Simulation summary

| crystal | space group | system | functional | remark | result |
|---|---|---|---|---|---|
| La2PBr2 | P-3m1 | - | MACE-MPA-0 (machine-learned potential) | doubtful: it includes the strain energy of another functional's geometry | formation energy -1.96 eV per atom |
| BaSrAl4O8 | P1 | - | DFT (LDA) | doubtful: it includes the strain energy of another functional's geometry | formation energy -3.39 eV per atom |
| Re4Fe2PtNi3 | P4mm | - | MACE-MPA-0 (machine-learned potential) | - | lowest optical phonon at the zone centre (negative if imaginary) 63.69 cm⁻¹ |
| Li2ThBi2 | P-3m1 | under 2 GPa | HSE12+SOC | doubtful: the gap is so narrow that the bands may be crossed or inverted | calculated band gap 0.10 eV |
| NaAlSiO4 | C2 | - | SevenNet-l3i5 (machine-learned potential) | - | transverse speed of sound in a polycrystal 3.731 km/s; elastic Debye temperature 513.1 K |
| Zn5HgSe6 | P1 | - | DFT-r2SCAN | - | lattice constant a 4.043 Å; lattice constant b 6.920 Å; lattice constant c 10.03 Å; density 6.434 g/cm³; mean distance to the nearest neighbour 2.479 Å |
| Ga5AlAs4Sb2 | P3m1 | -1.2% biaxial strain in the (0001) plane | DFT-r2SCAN | - | lattice constant a 4.058 Å; lattice constant c 20.44 Å; density 5.233 g/cm³; mean distance to the nearest neighbour 2.481 Å; shortest distance from Al to its first shell of neighbours 2.471 Å; longest distance from Al to its first shell of neighbours 2.672 Å |
| Ga2SeS | Cm | -3% strain applied along the [100] axis | GW (G0W0@PBEsol) | doubtful: the step to a band edge, which was taken from another method's bands, may not hold here | calculated band gap 2.07 eV |
| Ga4NP2As | P3m1 | P3m1 ordered phase, 10% dissimilar pairs | DFT-r2SCAN | - | density 4.804 g/cm³; mean distance to the nearest neighbour 2.225 Å; lattice constant a 3.735 Å; lattice constant c 24.59 Å |
| Ni3Au | Pm-3m | - | DFT-PBEsol | - | bulk modulus 210 GPa |
| NbRu4Al3 | I4/mmm | - | DFT-r2SCAN | - | formation energy -0.73 eV per atom |
| W3S2Se2Te2 | P3m1 | under 1.5 GPa | evGW@r²SCAN | doubtful: the step to a band edge, which was taken from another method's bands, may not hold here | calculated smallest direct gap 2.125 eV |